Computed values

Formula	Symmetry	Case	Method	Remark	Result
nickel disilicide (NiSi2)	#225	randomly distributed substitutional W on Ni sites, defect-to-lattice-site ratio 12.1:100, corresponding to 36% of the nickel positions	PBEsol	many defects may have changed form on relaxing; a cell changed shape, which a film might not allow; not fully relaxed	N(E_F) 0.29 states/(eV atom)
Cu2Al3	#164	unsupported Ø 1.22 nm nanowire with [0001] axial orientation, made, wire stoichiometry Al24Cu16, 40 atoms in the 1D unit cell	r2SCAN	-	N(E_F) 0.487 states/(eV atom)
titanium monosilicide (TiSi)	#62	randomly distributed substitutional N on Si sites, defect-to-lattice-site ratio 6.2:100, corresponding to 12% of the silicon positions	PBEsol	many defects may have changed form on relaxing	N(E_F) 0.47 states/(eV atom)
NiAl	Pm-3m	randomly placed Ti atoms on Al sites, 11.8 per 100 lattice sites, or 24% of the Al sites	PBEsol	-	N(E_F) 0.50 states/(eV atom)
iridium (Ir)	#225	freestanding 5.12 nm (111) film, 23-layer slab	PBEsol on rescaled r2SCAN geometries	-	N(E_F) 0.949 states/(eV atom)
rhenium (Re)	#194	unsupported Ø 0.48 nm nanowire with [10-10] axial orientation, made, periodic cell containing 6 atoms	r2SCAN	magnetic here, unlike the bulk, perhaps spuriously; functionals differ widely on its moments; another spin state competes; another spin state is nearly tied, and may conduct very differently	N(E_F) 0.448 states/(eV atom)
rhodium aluminide (RhAl)	#221	randomly distributed substitutional W on Rh sites, defect-to-lattice-site ratio 11.8:100, corresponding to 24% of the rhodium positions	PBEsol	-	N(E_F) 0.36 states/(eV atom)
RuAl	Pm-3m	antisite disorder, long-range order parameter 0.91, where 1 is ordered and 0 random, begun with parallel moments	LDA on PBEsol geometries	-	N(E_F) 0.73 states/(eV atom); energy per atom relative to the perfect crystal 0.052 eV/atom
osmium monosilicide (OsSi)	#221	unsupported Ø 0.57 nm nanowire with [100] axial orientation, made, wire stoichiometry Os3Si3, 6 atoms in the 1D unit cell	PBEsol on rescaled r2SCAN geometries	functionals differ widely on its moments; its moments gain little, and may vanish with more k-points	N(E_F) 0.799 states/(eV atom)
molybdenum (Mo)	#229	randomly distributed substitutional V on Mo sites, defect-to-lattice-site ratio 6.0:100	PBEsol	-	N(E_F) 0.52 states/(eV atom)
NbAs	I41md	free-standing 0.68 nm thick (112) film, 6 atomic layers, unlike faces with the top one Nb-terminated, with 3.2 F atoms/nm² adsorbed in an ordered layer on the top face	r2SCAN	magnetic here, unlike the bulk, perhaps spuriously; functionals differ widely on its moments	density of states at the Fermi energy per conductor atom 0.218 states/(eV atom)
Ru	P63/mmc	randomly placed Br atoms on Ru sites, 6.2 per 100 lattice sites	r2SCAN on PBEsol geometries	-	N(E_F) 0.83 states/(eV atom)